Si3C2Sn in P3m1, -0.75% biaxial strain in the (0001) plane | r2SCAN meta-GGA | length of lattice vector a 3.448 Å | c-axis lattice parameter 17.56 Å | mass density 4.169 g cm⁻³ | mean nearest-neighbour (NN) spacing 2.014 Å | shortest Sn nearest-neighbour distance 2.143 Å | maximum first-shell bond length around tin 2.211 Å
Ag2HgSnSTe3 in Cm | PET-OMat-S (machine-learned potential) | shear modulus (VRH average) 12.35 GPa | Young's modulus E in the Hill approximation 33.14 GPa | Poisson's ratio (Voigt–Reuss–Hill average) 0.342 | longitudinal acoustic velocity (polycrystalline average) 2.902 km/s | polycrystalline transverse sound velocity 1.422 km/s | Debye temperature derived from elastic moduli 149.3 K
VPtS$_{2}$Se$_{2}$ in #6 | rev-vdW-DF2 | formation energy -0.57 eV/atom
Al$_{5}$N$_{3}$PAs in #44, (010) biaxial strain, ε = -1% | HSE06 hybrid DFT | computed smallest direct gap 0.902 eV
USb in Fm-3m | HISS | net magnetic moment μ 1.50 Bohr magnetons per atom
C4Cl3CoO4Si in R3 | HSE06+D3 | mass density 1.952 g cm⁻³ | mean nearest-neighbour (NN) spacing 1.469 Å | length of lattice vector a 10.02 Å | c-axis lattice parameter 8.971 Å | average distance from the Si site to its 4 nearest neighbors 2.105 Å
lithium tantalum selenide Li$_{3}$TaSe$_{4}$ in #121 | PET-OMAD-S (machine-learned potential) | K$_{0}$ 26 GPa
SrCuO$_{6}$I in #163, (0001) biaxial strain, ε = -1% | r2SCAN meta-GGA | length of lattice vector a 5.093 Å | c-axis lattice parameter 10.85 Å | mass density 5.097 g cm⁻³ | mean nearest-neighbour (NN) spacing 1.959 Å | shortest Sr nearest-neighbour distance 2.527 Å | maximum first-shell bond length around strontium 2.527 Å
Sr$_{2}$Cu$_{2}$Cr$_{2}$TeS$_{5}$ in #6 | DFT (PBEsol) | net magnetic moment μ 0.50 Bohr magnetons per atom
selenious anhydride (SeO$_{2}$) in #225 | r2SCAN+D3(BJ) | polycrystalline transverse sound velocity 3.269 km/s | Debye temperature derived from elastic moduli 498.1 K
rhombohedral Sb₄SSeTe₄ in R3m, rhombohedral | PET-OMat-S (machine-learned potential) (remark: doubtful: it includes the strain energy of another functional's geometry) | formation energy -0.15 eV/atom
Na2ZnSiSe4 in I-4, at 2 GPa | AM05 | electron effective mass 0.22 m_0
La-Gd-In compound La$_{3}$GdIn$_{4}$ in #123 | PET-OMat-S (machine-learned potential) | cell volume per atom 30.2 Å^3/atom
AuCu3-type PuAl$_{3}$ | DFT-LDA | cell volume per atom 18.1 Å^3/atom
Hg3Zn2S5 in I-4m2 | Stillinger-Weber (force field) | K$_{0}$ 76 GPa
Ba2AlO4 in I4/mmm | HSE06 hybrid DFT | DOS within ~0.2 eV of E$_{F}$ 0.608 states/eV per atom | elastic stiffness coefficient c$_{11}$ 150.5 GPa | elastic stiffness coefficient c$_{33}$ 151.8 GPa | elastic stiffness coefficient c$_{44}$ 40.15 GPa | Poisson's ratio (Voigt–Reuss–Hill average) 0.281 | longitudinal acoustic velocity (polycrystalline average) 5.173 km/s
O'3-sodium nickel dioxide, (001) biaxial strain, ε = +1.5% | HSE03 | net magnetic moment μ 0.25 Bohr magnetons per atom
strontium cobalt copper phosphide Sr$_{2}$CoCuP$_{2}$ in #187 | MS0 | DOS within ~0.2 eV of E$_{F}$ 0.655 states/eV per atom
ScNi2Sb in Fm-3m | vdW-DF-C09 | DOS within ~0.2 eV of E$_{F}$ 0.475 states/eV per atom | average Fermi velocity 3.646 10⁵ m/s
Ni-Ag compound NiAg$_{7}$ in #139 | LAK | DOS within ~0.2 eV of E$_{F}$ 0.336 states/eV per atom
MgGa2SSe3 in P1, +2% uniaxial strain along [001], other dimensions held | HSE06 hybrid DFT (remark: doubtful: two programs disagree under PBEsol) | shortest Ga nearest-neighbour distance 2.304 Å
Pt-Al compound Pt$_{4}$Al in #87 | DFT-LDA (remark: doubtful: it includes the strain energy of another functional's geometry) | formation energy -0.46 eV/atom
tin zirconium oxide Sn$_{2}$Zr$_{2}$O in #123 | HSE06 hybrid DFT (remark: doubtful: it includes the strain energy of another functional's geometry) | formation energy -0.80 eV/atom
Ba2IrCuGa4 in Amm2, on the lattice of Ba2IrCuAl4 | r2SCAN meta-GGA | DOS within ~0.2 eV of E$_{F}$ 0.521 states/eV per atom
caesium silver bismuth bromide double perovskite, ε$_{biax}$ = +3% in the (111) plane, all other strains zero | CHGNet 0.3.0 (machine-learned potential) | E$_{strained}$ − E$_{unstrained}$ 6.660 meV/atom | average in-plane stress (tensile positive) 0.852 GPa
molybdenum iridium nickel silicide Mo$_{3}$Ir$_{2}$NiSi$_{3}$ in #156 | DFT-LDA | cell volume per atom 15.5 Å^3/atom
NbPt3S8 in P-3m1, +2.4% biaxial strain in the (0001) plane | GFN1-xTB (tight binding) (remark: doubtful: it relaxed to a cell whose proportions differ from the given one's by over 8%) | cell volume per atom 16.7 Å^3/atom
nickel telluride Ni$_{3}$Te$_{4}$ in #12 | r2SCAN meta-GGA | mass density 8.006 g cm⁻³ | mean nearest-neighbour (NN) spacing 2.607 Å | length of lattice vector a 12.64 Å | lattice parameter b 3.956 Å | c-axis lattice parameter 6.713 Å | angle between the a and c axes of the conventional cell 122.0 degrees
zinc germanide Zn$_{2}$Ge in #225 | DFT (PBEsol) | cell volume per atom 17.5 Å^3/atom
ZnSiN2 in R3m, on the lattice of ZnGeN2 | HSE06 hybrid DFT | computed smallest direct gap 1.464 eV
magnesium oxide MgO$_{10}$ in #123 | vdW-DF-C09 | cell volume per atom 10.6 Å^3/atom
Fe-Cu-Al compound FeCuAl in #129, up-up-down-down antiferromagnetic order | SCAN+rVV10 (remark: doubtful) | ΔE vs. the FM-start solution 196.2 meV per Fe atom